DFT results

DFT-r2SCAN gives substitutional Ir on the vanadium site in vanadium aluminium carbide MAX phase in #194 (1 in 16) a DOS within ~0.4 eV of E_F of 0.543 states/eV per atom.
DFT-PBEsol gives substitutional Ge on the O site (1-fold site) in shcherbinaite (divanadium pentoxide) (1 in 20) a cell spin magnetic moment of 4 μB and a highest spin magnetic moment among all atomic sites of 0.656 μB.
r2SCAN+SOC gives Ta3Mo in P21/m a DOS within ~0.2 eV of E_F of 0.881 states/eV per atom.
DFT-HSE06 gives the neutral Zn vacancy (site 1 of 4) in trigonal ordered Mg0.5Zn0.5S0.625Se0.375 in #156 (48-atom cell) a calculated maximum gap around the Fermi energy of 2.374 eV, a calculated energy separation between the highest filled and lowest empty states of 0.060 eV, a cell spin magnetic moment of 2 μB and a highest spin magnetic moment among all atomic sites of 0.327 μB.
DFT-r2SCAN predicts that monoclinic AuHgNi10 in #12 (remark: doubtful) has a bulk elastic modulus of 183 GPa.
DFT-HSE06 predicts that a (001) slab of orthorhombic AuBa2Se in #59 (9.4 Å film) has a DOS within ~0.2 eV of E_F of 0.921 states/eV per atom.
DFT-r2SCAN predicts that substitutional Cd on the In site (site 1 of 2) in orthorhombic ordered In0.5Al0.5N in #25 (1 in 12) has a length of lattice vector a of 3.270 Å, a unit-cell parameter b of 10.19 Å, a c-axis lattice parameter of 4.605 Å, a doped-site bond distance d_avg, averaged over the 4 nearest neighbours of 2.210 Å and a per-atom volume change ΔV/V_0 of 0.022 %.
r2SCAN+rVV10 predicts that trigonal Bi2In2Te5 in #164 (remark: doubtful) has a DOS within ~0.4 eV of E_F of 0.337 states/eV per atom.
DFT-r2SCAN predicts that a (010) slab of monoclinic La6GeSe5 in #12 (6.4 Å film) (remark: doubtful) has a work function of 2.31 eV.
r2SCAN+SOC predicts that substitutional Ti on the Zr site in tetragonal AuZr2Ge2 in #127 (1 in 12) (remark: doubtful: it includes the strain energy of another functional's geometry) has a ΔE_sub of 0.68 eV.
vdW-DF2 gives triclinic NiCa2 in #2 a DOS within ~0.4 eV of E_F of 0.848 states/eV per atom.
DFT-PBEsol predicts that substitutional N on the O site (5-fold site) in monoclinic NbScSr2O6 in #12 (1 in 24) has a cell spin magnetic moment of 1 μB and a highest spin magnetic moment among all atomic sites of 0.575 μB.
vdW-DF3-opt2 predicts that a (110) slab of monoclinic Zn3NiPt in #15 (8.2 Å film) (remark: doubtful: it includes the strain energy of another functional's geometry) has a surface energy γ of 1.56 J m⁻².
DFT-r2SCAN gives a (110) slab of monoclinic CoPTe in #14 (12.2 Å film) (remark: doubtful: it includes the strain energy of another functional's geometry) a surface energy γ of 1.23 J m⁻².
DFT-HSE06 predicts that Pd3Au3Ag in P63/m (remark: doubtful: it includes the strain energy of another functional's geometry) has a formation energy of -0.12 eV atom⁻¹.
mBEEF predicts that substitutional B on the Ga site (site 1 of 7) in monoclinic Ga7P3Sb4 in #8 (1 in 21) (remark: doubtful: it includes the strain energy of another functional's geometry) has a ΔE_sub of 1.10 eV.
DFT (LDA) gives the neutral K vacancy in cubic potassium astatide in #225 (32-atom cell) (remark: doubtful) a cell spin magnetic moment of 0.002 μB and a highest spin magnetic moment among all atomic sites of 0.000 μB.
DFT-HSE06 predicts that a (101) slab of tetragonal Pt4RuW5 in #123 (10.8 Å film) has a calculated E_gap of 0.00 eV.
DFT-PBEsol gives a (11-20) slab of rhombohedral ZnHf2N in #166 (4.8 Å film) a surface energy γ of 2.14 J m⁻².
DFT-r2SCAN gives a (100)-oriented slab of Ag2Au8Sc (about 14 Å thick (on the ordered crystal's own axes), with Cu for the outermost Ag) (remark: doubtful) a DOS within ~0.2 eV of E_F of 0.278 states/eV per atom.
DFT-HSE06 predicts that the neutral H vacancy in PbFCl-type calcium hydride chloride in #129 (48-atom cell) has a calculated maximum gap around the Fermi energy of 3.187 eV, a calculated energy separation between the highest filled and lowest empty states of 1.786 eV, a cell spin magnetic moment of 1 μB and a highest spin magnetic moment among all atomic sites of 0.044 μB.
PBEsol+DMFT predicts that monoclinic TiAsS4 in #10 has a long-time d-shell moment in the paramagnet (maximum over sites) of 0.081 μB, a maximum instantaneous local moment of a d shell of 1.452 μB and a m*/m_band of 1.048.
DFT-r2SCAN predicts that a (001) slab of monoclinic Nb2O2F3 in #15 (10.7 Å film) has a mean nearest-neighbour distance of 1.962 Å, a film thickness (nucleus to nucleus) of 12.06 Å and a shortest nearest-neighbor distance of 1.833 Å.
HISS predicts that monoclinic Sn4Ga2In5 in #12 has a DOS within ~0.4 eV of E_F of 0.402 states/eV per atom.